First-principles data

* MgTeMoO6 (P21212), sheet, 1 layer: HSE06 ionization energy 8.8 eV
* GdV6Sn6 (P6/mmm), bismuth substitutional on tin (6-fold site), sublattice concentration 1/18: PBEsol substitution energy 0.7 eV
* HfZr2TiN4 (P-6m2): r2SCAN lattice parameter a 3.117 Å, cell length c 10.77 Å
* NaLiMnIBr3 (P1): r2SCAN bulk modulus 7 GPa
* Ti5Mo5Ge3Si3 (Cm): HSE06 D(E) averaged from about 0.4 eV below to about 0.4 eV above E_F 0.400 states/eV per atom
* Sr2Pt6BP (R-3m), neutral missing strontium atom, 30-atom host supercell: PBEsol D(E) averaged from about 0.4 eV below to about 0.4 eV above E_F 0.333 states/eV per atom
* LaFI2 (P63/mmc), ultrathin sheet, 4-layer stack: HSE06+D3 E_vac − E_CBM 3.4 eV
* (001) CaCo4In6 surface (I-42m), 9.5-Å-thick slab: vdW-DF-C09 net magnetic moment μ 0.3 μ_B/atom
* rock-salt SnTe (Fm-3m), N substituting for Te, 1 in 16: r2SCAN computed ε(lowest unoccupied) − ε(highest occupied) 0.000 eV
* Ta15W (Pm-3m), zirconium substitutional on tantalum (site 1 of 4), sublattice concentration 1/30: HSEsol D(E) averaged from about 0.4 eV below to about 0.4 eV above E_F 1.035 states/eV per atom
* ZrAuGa (F-43m): HISS+SOC computed VBM–CBM gap 0.8 eV
* SrLaAg2Ge2 (P-3m1): r2SCAN lattice parameter a 4.498 Å, cell length c 8.557 Å